Calculated properties

DFT-PBE gives the (001) surface plane of rocksalt tantalum(IV) carbide (11.1 Å film) a mean density of states in a window of roughly ±0.2 eV centred on EF of 0.333 states/eV per atom. rev-vdW-DF2 gives a substitutional Al impurity at the Si site in Ru2YSi2 (I4/mmm, no. 139) (1 in 10) (remark: doubtful: it includes the strain energy of another functional's geometry) an energy of substitution of 1.1 eV. AM05 gives the (010) surface plane of Ga8LiNa (C2/m, no. 12) (6.3 Å film) a vacuum work function of 3.7 eV. DFT-PBE gives a neutral O vacancy in BaSrNb2O6 (Fm-3m) (30-atom cell) a mean density of states in a window of roughly ±0.4 eV centred on EF of 0.327 states/eV per atom.